TiTaAuC in R3m by r2SCAN+rVV10 => atomic volume 14.2 Å^3/atom
ScPtAgIn in F-43m by GGA-PBEsol (remark: doubtful: two programs disagree under PBEsol) => electron-phonon resistivity at 300 K 25.0 uOhm cm
Ru2CuAl3 in Cmmm by r2SCAN meta-GGA => density of states within about 0.2 eV of the Fermi energy 0.301 states/eV per atom
BaTiN2 in I-42d by r2SCAN+D3(BJ) => electron effective mass m* 1.56 mₑ
ZrCu2Ga2 in I4/mmm by r2SCAN meta-GGA (remark: without LO-TO splitting) => highest phonon wavenumber at q = 0 (without LO–TO splitting) 290 cm⁻¹
Mg2NiPd3Al2 in I4mm by GGA-PBEsol => theoretical E_g 0.00 eV
B3N2P in I-4m2, -0.75% biaxial strain in the (110) plane by DD-r2SCANH => theoretical lowest direct band-gap energy E_dir 2.724 eV
Na2AuCuSe2 in C2/m by GGA-PBEsol => theoretical E_g 0.53 eV
InCdBiCl6 in P312 by HSE06 hybrid DFT => lattice parameter a 6.995 Å, unit-cell edge length c 7.026 Å, calculated density 3.619 g/cm^3, mean nearest-neighbour (NN) spacing 2.729 Å, average distance from Cl to its 2 nearest neighbors 2.689 Å
beta-NbH by r2SCAN-L => density of states within about 0.2 eV of the Fermi energy 0.284 states/eV per atom, mean carrier speed at the Fermi energy 6.083 10⁵ m/s
Pt6ZnGa in Cmmm by GGA-PBEsol => density of states within about 0.4 eV of the Fermi energy 0.922 states/eV per atom, Hill shear modulus 35.76 GPa, modulus of elasticity (Hill average) 102.2 GPa, highest zone-center phonon frequency of the computed cell 197.9 cm⁻¹, VRH Poisson's ratio 0.429, polycrystalline longitudinal sound velocity 3.965 km/s
CoNiAgIr in Pmm2, -0.5% uniaxial strain along [010] by SevenNet-l3i5 (machine-learned potential) (remark: without LO-TO splitting) => highest phonon wavenumber at q = 0 (without LO–TO splitting) 266 cm⁻¹
RbMoTeO6 in P312, +1% uniaxial strain along [0001], other dimensions held by HSE06 hybrid DFT => theoretical E_g 0.00 eV
AuInTe2 in I-42m by PET-MAD-S 1.6+D3(BJ) (machine-learned potential) => E_form -0.28 eV atom⁻¹
Cs8AsPI2 in C2/m by r2SCAN meta-GGA => E_form -0.86 eV atom⁻¹
Ag2CuSiTe4 in I-42m, +1% uniaxial strain along [001] by r2SCAN meta-GGA (remark: without LO-TO splitting) => highest phonon wavenumber at q = 0 (without LO–TO splitting) 320 cm⁻¹